HSEsol predicts that intermetallic ScTiZr6Cu4 in I4mm, no. 107 ((001) biaxial strain, ε = +2.4%) has a theoretical band gap of 0.00 eV.
PET-OMAD-S+D3(BJ) (machine-learned potential) gives HgCd2STe2 in I-4m2, no. 119 an incompressibility of 52 GPa.
HSE predicts that intermetallic V2Zn5Pt in C222, no. 21 has a volume per atom of 14.8 Å³/atom.
PET-OMAD-S (machine-learned potential) predicts that TiTaAlC (titanium tantalum aluminum carbide) in P63mc, no. 186 has a volume per atom of 13.8 Å³/atom.
PET-MAD-S 1.6 (machine-learned potential) gives Ag2CaBaTe2F2 in P4mm, no. 99 a Hill shear modulus of 21.02 GPa, a Hill-averaged Young's modulus of 55.41 GPa, a C11 of 91.32 GPa, a C12 of 30.73 GPa, a C13 of 39.56 GPa and a C33 of 60.44 GPa.
WC gives Zn5NiO6 (zinc nickel oxide) in C2/m, no. 12 ([100], [010] shear strain component = +4.5%) a net magnetic moment μ of 0.17 Bohr magnetons per atom.
r²SCAN predicts that YAgSe2 (yttrium silver selenide) in C2, no. 5 has a formation enthalpy of -1.43 eV atom⁻¹.
HSE gives ZnCd3S2Te2 in R3m, no. 160 a theoretical minimum direct band gap of 0.964 eV and a mh* (harmonic average over directions) of 0.315 m₀.
HSE gives LiNa3Cs2AsP in Pm, no. 6 a theoretical density of 2.960 g/cm^3, a ⟨dNN⟩ of 3.030 angstrom, an a-axis lattice constant of 7.083 angstrom, a unit-cell parameter b of 4.915 angstrom, a cell length c of 7.214 angstrom and a β (conventional cell) of 90.65 deg.
GGA-PBEsol predicts that Mo3Mn3Ir3Si2Ge in Imm2 has a net magnetic moment μ of 0.54 Bohr magnetons per atom.
MS-B86bl gives In4PBi2Sb in P-4m2, no. 115 a volume per atom of 34.6 Å³/atom.
DFT-LDA predicts that Hf2TiS5Se in Cm (+4.5% uniaxial strain along [100], other dimensions held) has a theoretical band gap of 0.34 eV.